Relaxed structures from a DFT study of the 180° domain wall on (010) in polar orthorhombic (Pca21) Hf0.250Zr0.750O2

They can include metastable forms and reference structures, such as a clean host or a free molecule. Learned potentials proposed many of the starting structures, and made any amorphous part.

The alloy with the wall at one place (14 Hf, 112 O and 42 Zr atoms), relaxed in r2SCAN+rVV10:
168
Lattice="5.0729 5.2603 0 -5.0729 5.2603 0.0001 -0.0006 0.0007 35.2855" pbc="T T T"
O 1.189 1.254 0.224
O 1.196 6.51 0.22
O -1.338 6.628 0.215
O 3.714 6.633 0.228
Zr -0.05 2.807 1.159
Zr -2.584 5.079 1.161
Hf 2.491 5.084 1.157
Zr -0.044 8.064 1.163
O 1.845 3.314 2.125
O -0.693 4.597 2.119
O 4.368 4.6 2.123
O 1.843 8.566 2.14
O -0.691 1.969 2.902
O -3.223 5.938 2.898
O 1.864 5.941 2.893
O -0.687 7.22 2.896
Zr -0.027 0.169 3.86
Zr -0.021 5.431 3.859
Zr -2.565 7.724 3.863
Hf 2.517 7.714 3.865
O -1.291 3.853 4.825
O -3.825 4.015 4.824
O 1.241 4.025 4.837
O -1.287 9.119 4.835
O 1.24 1.401 5.244
O -1.284 6.495 5.241
O 3.782 6.501 5.237
O 1.247 6.668 5.233
Hf -0.026 2.8 6.199
Zr -2.561 5.09 6.203
Zr 2.512 5.093 6.208
Hf -0.02 8.057 6.197
O 1.805 3.312 7.191
O -0.71 4.553 7.187
O 4.363 4.553 7.189
O 1.808 8.571 7.19
O -0.705 1.931 7.904
O -3.234 5.94 7.92
O 1.836 5.941 7.921
O -0.699 7.194 7.904
Zr -0.017 0.162 8.9
Zr -0.016 5.419 8.903
Zr -2.549 7.727 8.898
Zr 2.52 7.723 8.903
O -1.275 3.849 9.882
O -3.815 4.033 9.883
O 1.265 4.041 9.892
O -1.28 9.117 9.891
O 1.26 1.407 10.27
O -1.274 6.483 10.273
O 3.794 6.477 10.282
O 1.266 6.657 10.284
Zr -0.012 2.791 11.259
Zr -2.553 5.098 11.257
Hf 2.531 5.089 11.254
Zr -0.013 8.053 11.26
O 1.84 3.327 12.241
O -0.71 4.565 12.248
O 1.834 8.581 12.242
O 4.36 4.573 12.254
O -0.694 1.934 12.977
O -3.259 5.949 12.967
O 1.832 5.95 12.956
O -0.71 7.195 12.968
Hf -0.015 0.168 13.959
Zr -0.015 5.423 13.957
Zr -2.554 7.729 13.959
Zr 2.52 7.721 13.952
O -1.281 3.856 14.933
O -3.821 4.037 14.923
O 1.258 4.03 14.933
O -1.274 9.128 14.927
O 1.25 1.395 15.328
O -1.281 6.493 15.335
O 3.797 6.483 15.328
O 1.259 6.659 15.33
Zr -0.022 2.793 16.308
Zr -2.557 5.09 16.307
Zr 2.525 5.095 16.309
Zr -0.011 8.063 16.309
O 1.857 3.304 17.274
O -0.674 4.588 17.271
O 4.4 4.587 17.284
O 1.872 8.558 17.272
O -0.704 1.955 18.048
O -3.248 5.931 18.04
O 1.846 5.941 18.045
O -0.696 7.216 18.041
Hf -0.043 0.181 19.015
Zr -0.042 5.435 19.006
Zr -2.581 7.715 19.007
Hf 2.497 7.708 19.013
O -1.35 3.991 19.938
O 3.731 4.019 19.949
O 1.189 9.145 19.925
O 1.199 3.891 19.958
O 1.212 1.368 20.384
O -1.314 6.515 20.391
O 3.75 6.513 20.386
O 1.232 6.636 20.397
Zr -0.081 2.805 21.333
Zr -2.614 5.08 21.327
Hf 2.454 5.087 21.324
Zr -0.077 8.07 21.326
O -1.971 3.306 22.306
O 3.1 3.318 22.293
O 0.573 4.604 22.289
O 0.569 9.859 22.286
O 0.558 1.963 23.068
O -1.975 5.943 23.061
O 3.08 5.944 23.057
O 0.56 7.235 23.073
Zr -0.106 0.171 24.025
Zr -0.102 5.431 24.03
Zr -2.634 7.723 24.03
Hf 2.426 7.717 24.031
O 1.163 3.866 24.996
O -1.384 4.029 24.992
O 3.707 4.023 25.003
O 1.168 9.119 24.999
O 1.167 1.224 25.407
O 1.162 6.506 25.406
O -1.373 6.655 25.422
O 3.695 6.667 25.39
Zr -0.103 2.796 26.37
Hf -2.643 5.086 26.365
Zr 2.437 5.097 26.374
Hf -0.103 8.063 26.367
O 0.592 9.828 27.35
O -1.954 3.33 27.354
O 3.14 3.321 27.359
O 0.591 4.568 27.359
O 0.574 1.944 28.088
O -1.972 5.945 28.08
O 3.12 5.954 28.082
O 0.575 7.201 28.074
Zr -0.102 0.162 29.072
Zr -0.114 5.428 29.066
Zr -2.643 7.726 29.07
Zr 2.427 7.729 29.069
O -1.385 4.032 30.049
O 3.69 4.034 30.049
O 1.152 9.118 30.047
O 1.152 3.861 30.05
O 1.151 6.492 30.444
O -1.383 6.662 30.446
O 3.688 6.66 30.447
O 1.153 1.23 30.451
Zr -0.116 2.801 31.427
Zr -2.646 5.092 31.428
Zr 2.421 5.096 31.423
Zr -0.108 8.055 31.427
O -2 3.298 32.395
O 3.09 3.306 32.392
O 0.544 4.589 32.4
O 0.546 9.85 32.389
O 0.571 1.957 33.159
O -1.953 5.931 33.157
O 3.101 5.941 33.161
O 0.574 7.215 33.167
Zr -0.085 0.175 34.125
Hf -0.085 5.439 34.132
Zr -2.618 7.717 34.125
Hf 2.448 7.707 34.129
O -1.317 3.884 35.045
O 3.747 3.893 35.075
O -3.849 3.991 35.056
O 1.216 4.018 35.066

The alloy with the wall at one place (14 Hf, 112 O and 42 Zr atoms), relaxed in r2SCAN+rVV10:
168
Lattice="5.0729 5.2603 0 -5.0729 5.2603 0.0001 -0.0007 0.0008 35.2841" pbc="T T T"
O -1.282 1.364 0.228
O -3.82 6.509 0.221
O 1.269 6.519 0.23
O -1.277 6.64 0.226
Zr 0.021 2.804 1.167
Zr -2.517 5.08 1.163
Hf 2.561 5.085 1.163
Zr 0.022 8.069 1.165
O -3.165 3.309 2.143
O 1.92 3.313 2.129
O -0.621 4.6 2.122
O 4.436 4.602 2.125
O -0.621 1.973 2.909
O -3.155 5.941 2.898
O 1.934 5.945 2.895
O -0.615 7.224 2.904
Zr 0.044 0.166 3.865
Zr 0.046 5.435 3.863
Zr -2.493 7.723 3.869
Hf 2.583 7.716 3.867
O -1.233 3.867 4.827
O -3.754 4.022 4.833
O 1.314 4.029 4.833
O -1.215 9.118 4.839
O 1.319 1.387 5.249
O 3.845 6.496 5.23
O 1.314 6.673 5.236
O -1.22 6.493 5.256
Zr 0.038 2.796 6.207
Hf -2.491 5.088 6.2
Zr 2.58 5.094 6.211
Hf 0.049 8.062 6.203
O -3.187 3.324 7.187
O 1.886 3.324 7.196
O -0.662 4.571 7.191
O -0.636 9.825 7.188
O -0.641 1.938 7.918
O -3.165 5.948 7.912
O 1.9 5.95 7.922
O -0.624 7.207 7.915
Zr 0.053 0.162 8.906
Zr 0.045 5.426 8.904
Zr -2.484 7.724 8.905
Zr 2.582 7.73 8.906
O -1.212 3.858 9.884
O -3.747 4.031 9.888
O 1.323 4.033 9.88
O -1.211 9.12 9.882
O 1.325 1.399 10.28
O -1.21 6.491 10.283
O 3.861 6.491 10.282
O 1.324 6.662 10.283
Zr 0.051 2.798 11.261
Zr -2.48 5.091 11.266
Zr 2.584 5.096 11.257
Zr 0.055 8.057 11.263
O -3.139 3.303 12.235
O 1.93 3.301 12.221
O -0.597 4.591 12.23
O -0.613 9.846 12.228
O -0.644 1.96 12.996
O -3.17 5.937 12.991
O 1.901 5.936 12.998
O -0.621 7.211 12.999
Zr 0.018 0.175 13.963
Hf 0.029 5.439 13.965
Zr -2.512 7.717 13.959
Hf 2.561 7.707 13.965
O 1.258 3.903 14.895
O -1.28 4 14.882
O 3.791 4.01 14.909
O 1.263 9.133 14.894
O 1.285 1.379 15.341
O -1.244 6.507 15.337
O 3.811 6.518 15.347
O 1.291 6.623 15.343
Zr -0.015 2.809 16.281
Zr -2.547 5.08 16.279
Hf 2.518 5.085 16.279
Zr -0.011 8.064 16.282
O 3.162 3.313 17.245
O 0.644 4.601 17.242
O 0.628 9.859 17.238
O -1.904 3.308 17.259
O 0.623 1.962 18.016
O -1.909 5.94 18.017
O 3.145 5.941 18.015
O 0.631 7.229 18.022
Zr -0.04 0.172 18.977
Zr -0.034 5.43 18.982
Zr -2.571 7.725 18.984
Hf 2.497 7.715 18.986
O -1.308 4.016 19.944
O 1.232 9.114 19.944
O 1.226 3.86 19.955
O 3.771 4.025 19.957
O -1.308 1.409 20.353
O -3.849 6.496 20.361
O 1.231 6.502 20.357
O -1.3 6.662 20.364
Hf -0.04 2.798 21.319
Zr -2.571 5.091 21.324
Zr 2.501 5.094 21.328
Hf -0.033 8.061 21.319
O -1.867 3.312 22.311
O 0.652 4.554 22.309
O -1.863 8.575 22.313
O 0.653 9.813 22.308
O 0.642 1.934 23.023
O -1.898 5.941 23.041
O 3.179 5.943 23.04
O 0.646 7.192 23.024
Zr -0.042 0.161 24.021
Zr -0.041 5.423 24.023
Zr -2.581 7.727 24.019
Zr 2.493 7.725 24.024
O 1.223 3.857 25.008
O -1.318 4.033 25.006
O 3.751 4.044 25.011
O 1.216 9.112 25.006
O -1.324 1.399 25.403
O -3.858 6.485 25.393
O 1.222 6.478 25.403
O -1.319 6.668 25.392
Zr -0.043 2.79 26.379
Zr -2.583 5.098 26.38
Hf 2.491 5.092 26.374
Zr -0.048 8.056 26.382
O -1.885 3.326 27.369
O 3.17 3.325 27.358
O 0.663 4.571 27.368
O 0.645 9.828 27.378
O 0.643 1.93 28.092
O 3.195 5.949 28.077
O -1.882 5.956 28.085
O 0.648 7.199 28.092
Hf -0.049 0.172 29.079
Zr -0.039 5.422 29.079
Zr -2.578 7.728 29.079
Zr 2.494 7.726 29.074
O 3.761 4.039 30.042
O 1.214 9.128 30.045
O 1.221 3.857 30.058
O -1.318 4.031 30.057
O -1.312 1.395 30.444
O -3.858 6.486 30.448
O 1.223 6.492 30.456
O -1.316 6.662 30.455
Zr -0.049 2.796 31.432
Zr -2.586 5.093 31.43
Zr 2.498 5.095 31.429
Zr -0.039 8.063 31.428
O -1.929 3.3 32.4
O 3.151 3.302 32.388
O 0.621 4.585 32.397
O 0.604 9.853 32.4
O 0.628 1.952 33.167
O -1.899 5.936 33.161
O 3.18 5.938 33.166
O 0.65 7.221 33.164
Hf -0.022 0.18 34.134
Zr -0.012 5.437 34.13
Zr -2.553 7.718 34.127
Hf 2.518 7.708 34.134
O -1.255 3.873 35.062
O -3.787 4 35.051
O 1.289 4.012 35.077
O -1.25 9.164 35.063

The alloy with the wall at one place (14 Hf, 112 O and 42 Zr atoms), relaxed in r2SCAN+rVV10:
168
Lattice="5.0729 5.2603 0 -5.0729 5.2603 0 -0.001 0.0012 35.2841" pbc="T T T"
O -1.289 1.365 0.229
O -3.826 6.509 0.222
O 1.263 6.519 0.231
O -1.284 6.641 0.227
Zr 0.014 2.805 1.167
Zr -2.524 5.081 1.163
Hf 2.555 5.085 1.163
Zr 0.016 8.07 1.165
O -3.168 3.308 2.141
O 1.915 3.312 2.127
O -0.625 4.602 2.119
O 4.432 4.604 2.123
O -0.627 1.975 2.912
O -3.161 5.94 2.9
O 1.928 5.944 2.897
O -0.621 7.226 2.906
Zr 0.033 0.168 3.866
Zr 0.035 5.437 3.864
Zr -2.504 7.722 3.869
Hf 2.573 7.715 3.867
O -1.244 3.873 4.819
O -3.765 4.017 4.826
O 1.302 4.024 4.826
O -1.227 9.123 4.832
O 3.835 6.504 5.235
O 1.303 6.666 5.239
O 1.308 1.38 5.253
O -1.231 6.501 5.259
Zr 0.03 2.8 6.202
Hf -2.499 5.084 6.197
Zr 2.572 5.09 6.207
Hf 0.042 8.066 6.199
O -3.167 3.307 7.162
O 1.906 3.308 7.171
O -0.643 4.588 7.165
O -0.616 9.844 7.162
O -0.631 1.959 7.937
O -3.156 5.929 7.93
O 1.909 5.929 7.941
O -0.615 7.227 7.933
Zr 0.021 0.173 8.905
Zr 0.013 5.437 8.902
Zr -2.516 7.713 8.903
Zr 2.55 7.719 8.904
O 1.255 3.888 9.853
O -1.282 4.003 9.852
O 3.794 4.004 9.85
O 1.257 9.148 9.851
O 1.286 1.372 10.288
O -1.25 6.519 10.288
O 3.82 6.519 10.288
O 1.284 6.633 10.29
Zr -0.016 2.806 11.238
Zr -2.545 5.085 11.24
Zr 2.521 5.088 11.234
Zr -0.009 8.064 11.238
O -1.912 3.296 12.209
O 3.177 3.304 12.205
O 0.63 4.59 12.213
O 0.635 9.851 12.203
O 0.636 1.955 12.97
O -1.888 5.935 12.971
O 3.165 5.943 12.972
O 0.638 7.212 12.98
Zr -0.033 0.169 13.938
Hf -0.034 5.433 13.941
Zr -2.567 7.725 13.938
Hf 2.499 7.711 13.94
O 1.233 3.878 14.904
O -1.301 4.022 14.889
O 3.767 4.035 14.915
O 1.24 9.114 14.9
O -1.312 1.4 15.316
O -3.837 6.494 15.312
O 1.242 6.483 15.308
O -1.292 6.655 15.307
Zr -0.031 2.797 16.279
Zr -2.56 5.09 16.279
Hf 2.504 5.094 16.277
Zr -0.024 8.057 16.283
O -1.878 3.329 17.279
O 3.19 3.334 17.266
O 0.67 4.581 17.263
O 0.656 9.839 17.26
O 0.657 1.945 17.992
O -1.874 5.959 17.992
O 3.179 5.96 17.99
O 0.667 7.212 17.997
Zr -0.035 0.169 18.975
Zr -0.029 5.425 18.978
Zr -2.566 7.73 18.98
Hf 2.503 7.72 18.983
O 1.233 9.107 19.95
O 1.228 3.853 19.961
O -1.306 4.024 19.95
O 3.772 4.034 19.963
O -1.307 1.415 20.348
O -3.849 6.491 20.355
O 1.232 6.497 20.351
O -1.3 6.668 20.358
Hf -0.039 2.798 21.321
Zr -2.57 5.093 21.326
Zr 2.501 5.096 21.33
Hf -0.033 8.06 21.32
O -1.863 3.314 22.315
O 0.656 4.553 22.314
O -1.859 8.576 22.316
O 0.658 9.812 22.312
O 0.647 1.932 23.022
O -1.893 5.943 23.04
O 3.184 5.946 23.04
O 0.651 7.19 23.023
Zr -0.041 0.16 24.022
Zr -0.04 5.423 24.024
Zr -2.58 7.729 24.02
Zr 2.494 7.726 24.025
O 1.223 3.857 25.01
O -1.317 4.034 25.008
O 3.751 4.045 25.013
O 1.216 9.111 25.008
O -1.324 1.4 25.404
O -3.858 6.485 25.394
O 1.222 6.478 25.404
O -1.319 6.669 25.393
Zr -0.043 2.791 26.38
Zr -2.584 5.098 26.381
Hf 2.49 5.092 26.375
Zr -0.048 8.057 26.383
O -1.885 3.327 27.371
O 3.169 3.325 27.359
O 0.662 4.571 27.369
O 0.644 9.829 27.379
O 0.641 1.931 28.093
O 3.192 5.95 28.078
O -1.884 5.957 28.086
O 0.645 7.199 28.093
Hf -0.052 0.172 29.08
Zr -0.042 5.423 29.08
Zr -2.581 7.728 29.08
Zr 2.491 7.726 29.075
O 3.758 4.04 30.043
O 1.211 9.129 30.046
O 1.217 3.858 30.059
O -1.321 4.032 30.058
O -1.316 1.395 30.445
O -3.862 6.487 30.449
O 1.219 6.493 30.458
O -1.32 6.662 30.457
Zr -0.053 2.796 31.433
Zr -2.59 5.093 31.431
Zr 2.494 5.096 31.429
Zr -0.043 8.063 31.429
O -1.934 3.3 32.401
O 3.146 3.302 32.388
O 0.616 4.586 32.398
O 0.599 9.854 32.4
O 0.623 1.953 33.169
O -1.904 5.936 33.162
O 3.174 5.938 33.167
O 0.645 7.222 33.166
Hf -0.027 0.18 34.135
Zr -0.018 5.438 34.13
Zr -2.559 7.718 34.127
Hf 2.512 7.709 34.135
O -1.262 3.874 35.062
O -3.793 4.001 35.051
O 1.282 4.012 35.077
O -1.257 9.166 35.063

The alloy with the wall at one place (14 Hf, 112 O and 42 Zr atoms), relaxed in r2SCAN+rVV10:
168
Lattice="5.0729 5.2603 0 -5.0729 5.2603 0 -0.001 0.0012 35.2841" pbc="T T T"
O 1.182 1.247 0.215
O 1.199 6.518 0.224
O -1.348 6.639 0.221
O 3.72 6.623 0.222
Zr -0.05 2.803 1.161
Zr -2.588 5.079 1.157
Hf 2.491 5.084 1.157
Zr -0.048 8.068 1.158
O 1.849 3.312 2.123
O -0.692 4.599 2.116
O 4.365 4.6 2.119
O 1.837 8.569 2.138
O -0.691 1.972 2.903
O -3.226 5.94 2.891
O 1.863 5.944 2.889
O -0.685 7.223 2.898
Zr -0.026 0.164 3.858
Zr -0.024 5.434 3.857
Zr -2.563 7.722 3.862
Hf 2.514 7.715 3.861
O -1.303 3.866 4.823
O -3.824 4.021 4.829
O 1.244 4.028 4.828
O -1.285 9.116 4.834
O 1.249 1.387 5.243
O -1.29 6.491 5.25
O 3.776 6.494 5.224
O 1.244 6.673 5.23
Zr -0.032 2.794 6.201
Hf -2.562 5.088 6.195
Zr 2.51 5.094 6.206
Hf -0.021 8.061 6.198
O 1.811 3.326 7.194
O -0.737 4.567 7.189
O 4.362 4.561 7.186
O 1.811 8.586 7.186
O -0.713 1.935 7.911
O -3.237 5.949 7.904
O 1.828 5.951 7.915
O -0.697 7.204 7.908
Zr -0.013 0.16 8.9
Zr -0.022 5.424 8.898
Zr -2.551 7.725 8.899
Zr 2.515 7.731 8.9
O -1.279 3.851 9.888
O -3.813 4.037 9.891
O 1.257 4.038 9.884
O -1.277 9.113 9.886
O 1.259 1.406 10.272
O -1.277 6.483 10.275
O 3.794 6.482 10.274
O 1.258 6.669 10.275
Zr -0.02 2.793 11.261
Zr -2.549 5.095 11.266
Zr 2.514 5.101 11.257
Zr -0.015 8.052 11.262
O 1.83 3.319 12.245
O -0.696 4.573 12.253
O 4.359 4.566 12.251
O 1.833 8.581 12.258
O -0.736 1.938 12.972
O -3.262 5.957 12.967
O 1.811 5.957 12.974
O -0.712 7.191 12.975
Zr -0.031 0.163 13.96
Hf -0.021 5.431 13.963
Zr -2.563 7.726 13.958
Hf 2.511 7.716 13.963
O -1.291 3.861 14.91
O -3.823 4.017 14.921
O 1.244 4.044 14.929
O -1.296 9.125 14.94
O 1.243 1.398 15.335
O -1.285 6.486 15.327
O 3.77 6.495 15.337
O 1.25 6.651 15.333
Zr -0.03 2.803 16.301
Zr -2.562 5.089 16.3
Hf 2.513 5.088 16.301
Zr -0.02 8.055 16.306
O 1.854 3.317 17.266
O -0.682 4.596 17.259
O 4.378 4.598 17.263
O 1.856 8.567 17.277
O -0.704 1.973 18.044
O -3.235 5.936 18.038
O 1.852 5.942 18.032
O -0.699 7.223 18.038
Zr -0.051 0.177 19.002
Zr -0.044 5.438 19.001
Zr -2.59 7.717 19.005
Hf 2.491 7.71 19.008
O 1.184 3.884 19.947
O -1.35 3.994 19.934
O 3.73 4.002 19.949
O 1.189 9.135 19.938
O 1.21 1.378 20.392
O -1.314 6.52 20.394
O 3.75 6.528 20.389
O 1.216 6.643 20.382
Hf -0.091 2.808 21.318
Zr -2.622 5.08 21.323
Zr 2.451 5.084 21.328
Hf -0.086 8.067 21.316
O -1.959 3.291 22.286
O 3.117 3.292 22.288
O 0.56 4.574 22.286
O 0.561 9.833 22.285
O 0.54 1.953 23.048
O 0.547 7.21 23.047
O -1.998 5.922 23.064
O 3.078 5.923 23.065
Zr -0.113 0.165 24.021
Zr -0.111 5.428 24.024
Zr -2.651 7.722 24.019
Zr 2.423 7.72 24.025
O 1.156 3.865 25
O -1.384 4.024 24.997
O 3.684 4.035 25.003
O 1.149 9.119 24.998
O 1.149 1.23 25.397
O 1.156 6.484 25.407
O -1.385 6.661 25.395
O 3.682 6.652 25.407
Zr -0.109 2.791 26.373
Zr -2.65 5.095 26.374
Hf 2.424 5.09 26.369
Zr -0.114 8.058 26.376
O -1.956 3.324 27.362
O 3.098 3.322 27.351
O 0.592 4.572 27.36
O 0.574 9.829 27.37
O 0.569 1.932 28.09
O 3.12 5.946 28.076
O -1.956 5.953 28.083
O 0.573 7.2 28.09
Hf -0.119 0.172 29.074
Zr -0.109 5.422 29.074
Zr -2.648 7.726 29.074
Zr 2.424 7.724 29.069
O 3.692 4.037 30.036
O 1.145 9.129 30.039
O 1.151 3.858 30.052
O -1.387 4.029 30.051
O 1.145 1.225 30.443
O 3.691 6.654 30.44
O 1.153 6.493 30.452
O -1.386 6.66 30.451
Zr -0.118 2.795 31.426
Zr -2.656 5.092 31.424
Zr 2.428 5.094 31.422
Zr -0.109 8.062 31.422
O -1.999 3.299 32.394
O 3.081 3.301 32.382
O 0.55 4.584 32.392
O 0.534 9.852 32.394
O 0.557 1.951 33.162
O -1.969 5.934 33.156
O 3.109 5.936 33.161
O 0.58 7.221 33.159
Hf -0.092 0.179 34.128
Zr -0.083 5.436 34.124
Zr -2.624 7.716 34.12
Hf 2.448 7.707 34.128
O -3.857 3.999 35.046
O -1.326 3.872 35.056
O 3.752 3.903 35.057
O 1.218 4.011 35.071

The alloy with the wall at one place (14 Hf, 112 O and 42 Zr atoms), relaxed in r2SCAN+rVV10:
168
Lattice="5.0729 5.2603 0 -5.0729 5.2603 0 -0.001 0.0012 35.2841" pbc="T T T"
O 1.19 1.248 0.217
O 1.207 6.519 0.226
O -1.34 6.64 0.222
O 3.727 6.625 0.224
Zr -0.042 2.805 1.161
Zr -2.58 5.081 1.157
Hf 2.498 5.085 1.157
Zr -0.041 8.07 1.159
O 1.857 3.314 2.123
O -0.684 4.601 2.116
O 4.373 4.602 2.12
O 1.845 8.57 2.138
O -0.684 1.974 2.904
O -3.218 5.941 2.892
O 1.871 5.945 2.89
O -0.678 7.225 2.899
Zr -0.019 0.166 3.859
Zr -0.017 5.436 3.857
Zr -2.556 7.724 3.863
Hf 2.52 7.716 3.862
O -1.297 3.868 4.823
O -3.817 4.023 4.829
O 1.25 4.03 4.828
O -1.279 9.118 4.835
O 1.255 1.389 5.243
O 3.782 6.496 5.225
O 1.25 6.675 5.23
O -1.283 6.493 5.25
Zr -0.026 2.796 6.201
Hf -2.556 5.09 6.195
Zr 2.516 5.096 6.206
Hf -0.015 8.062 6.198
O 1.817 3.328 7.194
O -0.731 4.569 7.189
O 4.367 4.563 7.186
O 1.817 8.588 7.186
O -0.708 1.938 7.911
O -3.232 5.951 7.905
O 1.833 5.952 7.915
O -0.691 7.206 7.908
Zr -0.009 0.162 8.9
Zr -0.018 5.426 8.898
Zr -2.546 7.726 8.899
Zr 2.519 7.733 8.9
O -1.275 3.853 9.888
O -3.809 4.039 9.892
O 1.26 4.04 9.884
O -1.273 9.115 9.886
O 1.262 1.409 10.271
O -1.274 6.484 10.274
O 3.798 6.483 10.273
O 1.262 6.671 10.274
Zr -0.017 2.793 11.261
Zr -2.547 5.097 11.266
Zr 2.516 5.103 11.257
Zr -0.013 8.053 11.262
O 1.828 3.323 12.247
O -0.698 4.572 12.255
O 4.357 4.565 12.254
O 1.831 8.586 12.261
O -0.737 1.937 12.969
O -3.263 5.96 12.964
O 1.81 5.96 12.972
O -0.713 7.192 12.973
Zr -0.029 0.164 13.959
Hf -0.019 5.431 13.962
Zr -2.561 7.729 13.957
Hf 2.514 7.719 13.963
O -1.288 3.857 14.916
O -3.82 4.024 14.928
O 1.246 4.05 14.935
O -1.294 9.121 14.947
O 1.245 1.407 15.33
O -1.284 6.48 15.322
O 3.771 6.488 15.333
O 1.252 6.66 15.329
Zr -0.032 2.8 16.305
Zr -2.565 5.095 16.304
Hf 2.51 5.094 16.304
Zr -0.023 8.053 16.309
O 1.822 3.336 17.291
O -0.714 4.579 17.285
O 4.345 4.582 17.29
O 1.823 8.587 17.305
O -0.727 1.953 18.023
O -3.26 5.959 18.017
O 1.829 5.962 18.014
O -0.723 7.204 18.017
Zr -0.036 0.167 19.004
Zr -0.03 5.43 19.003
Zr -2.574 7.729 19.006
Hf 2.508 7.719 19.009
O -1.299 3.852 19.97
O -3.833 4.019 19.97
O 1.234 4.029 19.981
O -1.294 9.118 19.98
O 1.235 1.4 20.388
O -1.29 6.499 20.385
O 3.776 6.504 20.381
O 1.242 6.667 20.377
Hf -0.029 2.804 21.343
Zr -2.565 5.088 21.349
Hf -0.023 8.062 21.341
Zr 2.508 5.092 21.352
O 1.827 3.296 22.314
O -0.688 4.572 22.309
O 4.385 4.573 22.311
O 1.83 8.555 22.313
O -0.698 1.952 23.068
O -3.225 5.921 23.089
O 1.841 5.924 23.088
O -0.693 7.216 23.069
Zr -0.053 0.174 24.047
Zr -0.053 5.434 24.048
Zr -2.584 7.717 24.046
Zr 2.486 7.713 24.052
O 1.194 3.893 24.999
O -1.347 4 24.992
O 3.721 4.008 24.996
O 1.186 9.144 24.996
O 1.215 1.375 25.431
O -1.319 6.517 25.43
O 3.75 6.511 25.436
O 1.222 6.625 25.446
Zr -0.079 2.805 26.377
Zr -2.622 5.087 26.377
Hf 2.452 5.082 26.371
Zr -0.084 8.068 26.381
O -1.968 3.304 27.344
O 3.088 3.304 27.333
O 0.581 4.593 27.346
O 0.561 9.851 27.354
O 0.548 1.951 28.118
O -1.977 5.935 28.111
O 3.099 5.929 28.104
O 0.552 7.219 28.119
Hf -0.112 0.176 29.081
Zr -0.102 5.428 29.081
Zr -2.641 7.722 29.078
Zr 2.432 7.721 29.075
O -1.377 4.023 30.049
O 3.702 4.031 30.035
O 1.155 9.137 30.037
O 1.162 3.865 30.05
O 3.702 6.649 30.449
O 1.156 1.231 30.452
O 1.165 6.498 30.461
O -1.375 6.657 30.46
Zr -0.107 2.797 31.427
Zr -2.645 5.092 31.425
Zr 2.439 5.094 31.424
Zr -0.098 8.065 31.423
O -1.993 3.299 32.394
O 3.088 3.301 32.382
O 0.557 4.587 32.391
O 0.541 9.855 32.394
O 0.562 1.955 33.166
O -1.964 5.934 33.159
O 3.114 5.936 33.165
O 0.584 7.224 33.163
Hf -0.085 0.18 34.129
Zr -0.075 5.438 34.125
Zr -2.616 7.717 34.122
Hf 2.455 7.708 34.129
O -3.85 4.001 35.046
O -1.319 3.873 35.056
O 3.759 3.904 35.058
O 1.226 4.013 35.071
